DFT results

* HgLiSi12 in P6/mmm: GFN1-xTB (tight binding) lowest zone-center optical phonon frequency (negative if imaginary) -162.3 cm^-1
* GaSb in P4/mmm, at the lattice parameters of AlSb: MACE-MPA-0 (machine-learned potential) lowest zone-center optical phonon frequency (negative if imaginary) 58.87 cm^-1
* α-PtO2 in P-3m1: rev-vdW-DF2 lowest zone-center optical phonon frequency (negative if imaginary) 496.4 cm^-1
* fluorite-type Ga2Pt in Fm-3m: DFT-PBE lowest zone-center optical phonon frequency (negative if imaginary) 153.5 cm^-1
* As2GaIn2Sb in P-3m1, -2.4% biaxial (0001) strain at constant perpendicular cell length: DFT-PBE lowest zone-center optical phonon frequency (negative if imaginary) 61.89 cm^-1
* ordered Sn0.125Ge0.125Si0.75 in R3m, at a pressure of 3 GPa: DFT (LDA) lowest zone-center optical phonon frequency (negative if imaginary) 71.68 cm^-1
* CuO2Sn in P4mm: PBE+D3(BJ) lowest zone-center optical phonon frequency (negative if imaginary) 148.8 cm^-1
* AgMgN in P6_3/mmc: DFT-PBEsol lowest zone-center optical phonon frequency (negative if imaginary) -140.8 cm^-1
* ZrMoSe5 in I4mm: PET-MAD-S 1.6 (machine-learned potential) lowest zone-center optical phonon frequency (negative if imaginary) -44.33 cm^-1
* Cd2MgO4Sn in P3m1: MACE-MPA-0 (machine-learned potential) lowest zone-center optical phonon frequency (negative if imaginary) 26.65 cm^-1
* AlBi2LuO6 in P4/mmm: CHGNet 0.3.0 (machine-learned potential) lowest zone-center optical phonon frequency (negative if imaginary) -272.2 cm^-1
* chalcopyrite AgGaS2 in I-42d, at 1 GPa: DFT-PBEsol lowest zone-center optical phonon frequency (negative if imaginary) 31.89 cm^-1
* GeMgN2 in R-3m, +2% (0001) biaxial strain: MACE-MPA-0+D3(BJ) (machine-learned potential) lowest zone-center optical phonon frequency (negative if imaginary) 183.3 cm^-1
* AuGa2 in Fm-3m: PET-OMAD-S (machine-learned potential) lowest zone-center optical phonon frequency (negative if imaginary) 140.5 cm^-1
* O3PdSr2 in Immm: MACE-MPA-0 (machine-learned potential) lowest zone-center optical phonon frequency (negative if imaginary) -80.86 cm^-1
* SrRh2 in Fd-3m: DFT-PBEsol lowest zone-center optical phonon frequency (negative if imaginary) 81.82 cm^-1
* YInAlN3 in P3m1: PET-MAD-S 1.6+D3(BJ) (machine-learned potential) lowest zone-center optical phonon frequency (negative if imaginary) 119.9 cm^-1
* Os in P63/mmc: DFT-PBEsol lowest zone-center optical phonon frequency (negative if imaginary) 167.6 cm^-1
* CdCl2, two-dimensional structure, in-plane uniaxial ε = +3%, ⊥ shortest lattice translation, other dimensions kept constant: DFT (LDA) lowest zone-center optical phonon frequency (negative if imaginary) 129.0 cm^-1
* rhombohedral Ni3Se2 in R32, -1% (0001) biaxial strain: CHGNet 0.3.0 (machine-learned potential) lowest zone-center optical phonon frequency (negative if imaginary) 98.57 cm^-1
* CdHgSSe in P3m1: DFT-PBEsol lowest zone-center optical phonon frequency (negative if imaginary) 27.06 cm^-1
* PbCdSeTe in R3m: PET-MAD-S 1.6 (machine-learned potential) lowest zone-center optical phonon frequency (negative if imaginary) 52.40 cm^-1
* Ga4SSe2Te in P3m1: SevenNet-l3i5+D3(BJ) (machine-learned potential) lowest zone-center optical phonon frequency (negative if imaginary) 15.24 cm^-1
* AgAl6Co3Ir2 in P-3m1: PET-OMat-S (machine-learned potential) lowest zone-center optical phonon frequency (negative if imaginary) 71.03 cm^-1